single Ti adatom at a type-A step edge (square microfacet) of Al(111); DFT (PBEsol) (remark: the same calculation in r2SCAN+rVV10 missed its lab check on barriers; the adatom is metastable, as it's lower once it enters or rearranges the surface); hop barrier on the terrace at the top of the step 0.109 eV; edge-diffusion activation barrier at the lower step edge (hop mechanism) 0.359 eV; hopping barrier for interlayer transport down the step, measured from the upper-edge site 1.021 eV; ES barrier for descent by hopping, E<sub>saddle</sub>(step) − E<sub>saddle</sub>(terrace) 0.810 eV; step-edge exchange barrier for downward transport, referenced to the adatom at the upper edge 0.002 eV; E<sub>ES</sub> (exchange), descent saddle relative to terrace saddle -0.210 eV